First-principles data

GFN1-xTB (tight binding) predicts that rocksalt TiC (space group Fm-3m, no. 225) (-1% [110] uniaxial strain) has an energy relative to the unstrained cell of 1.079 meV/atom and a uniaxial stress, positive in tension of -3.636 GPa.